{"compound": "Cl on O's site in amorphous InGaZnO4 of low density (5.53 g/cm³)", "system": "at an O site originally bonded to Ga at 1.86 Å, Zn at 1.94 Å, In at 2.32 Å, In at 2.40 Å", "method": "HISS", "remark": "a learned potential made the glass; not checked against measurements; one site in one model; a lower form of another sort isn't counted", "reaction energy E_r for occupying the vacant O site from ½Cl2 (charge state going from 0 to +1, electron chemical potential at the CBM, negative if downhill) [eV]": -1.52, "reaction energy E_r for occupying the vacant O site from ½Cl2 (charge state going from +2 to +1, electron chemical potential at the CBM, negative if downhill) [eV]": -2.19}